Calculated properties

When monoclinic Mn1 O4 Zr1 (P21/c, monoclinic) (pressurized to 6 GPa) is calculated with PBEsol, the V/N is 10.5 A^3/atom.
When trigonal Au1 Cu1 Ni2 Sn4 (P-3m1, trigonal) is calculated with PBEsol+DMFT, the largest persistent d-electron local moment in the paramagnet is 0.057 μB, the maximum short-time (τ = 0) d-shell moment is 0.951 μB and the quasiparticle mass enhancement is 1.117.